BHCl2* dissociation to BCl2* + H* at the (111) surface of nickel / rev-vdW-DF2 (remark: this method missed its lab check) / activation energy from the adsorbed reactant: 0.23 eV / transition-state energy relative to the gas-phase reactant: -1.29 eV
Ge(111), with one Cl on each top Ge atom, etch step (*Ge)3GeCl + H2O(g) → (*Ge)2GeCl(OH) + *GeH (H2O breaking the Ge-Ge back bond), 1.25 nm² cell / transition-state theory on HSE06-D3(BJ)//r2SCAN+rVV10 (remark: r2SCAN+rVV10 missed its lab check on barriers) / log10 of the reaction rate per free site in s⁻¹ from the gas phase at 1 Torr and 25 °C: -35.6 / log10 of the reaction rate per free site in s⁻¹ from the gas phase at 1 Torr and 250 °C: -19.5 / log10 of the reaction rate per free site in s⁻¹ from the gas phase at 1 Torr and 600 °C: -10.8 / log10 of the forward rate constant (s⁻¹) at 25 °C, starting from the adsorbed reactant: -29.4
Ga-Zn-O in the amorphous phase (Ga:Zn at. ratio 2:1), O atom (bonded to 2 Ga and 1 Zn; 3.79 Å from the defect) at an O vacancy holding one H (charge -1; as H on metal; the missing O was bonded to 2 Ga and 1 Zn; nearest metals Ga at 1.4 Å, Zn at 1.5 Å, Ga at 2.1 Å, Zn at 3.1 Å and Ga at 3.3 Å) / r²SCAN (remark: such values missed their lab check; a learned potential made the glass; metals trap two of the electrons, and in HSE06 such forms are almost never as stable as charge +1) / ¹⁷O NMR quadrupolar coupling parameter C_Q: 3.27 MHz / electric-field-gradient (EFG) asymmetry η: 0.74
clean Cu(100), ordered monolayer of the carboxylic acid C3H6O2 (R-COOH → RCOO* + ½ H2, R = ethyl), 5.26 molecules/nm², 2 per cell / optB88-vdW on rev-vdW-DF2 geometries (remark: not checked against measurements; noisy by about 0.05 eV) / work function of the surface without the monolayer: 4.83 eV